Simulation summary

HSE06 hybrid DFT predicts that a titanium substitutional on scandium (site 3 of 3) in Sc3InN4 (Cmmm) (sublattice concentration 1/12) has a calculated max. energy gap near EF of 1.476 eV and a calculated ε(lowest unoccupied) − ε(highest occupied) of 0.000 eV.
HSE06 hybrid DFT predicts that HfSe3 (P21/m) has a calculated max. energy gap near EF of 0.989 eV and a calculated ε(lowest unoccupied) − ε(highest occupied) of 0.989 eV. Experiment gives HfSe3 (P21/m) an optical gap of 1.02 eV (ZrSe3 type, diffuse reflectance spectroscopy).
BLYP gives AgTlSn2Cl6 (P1) a calculated max. energy gap near EF of 2.659 eV and a calculated ε(lowest unoccupied) − ε(highest occupied) of 2.659 eV.
HISS+SOC predicts that In7As4Sb3 (R3) has a calculated max. energy gap near EF of 0.482 eV and a calculated ε(lowest unoccupied) − ε(highest occupied) of 0.482 eV.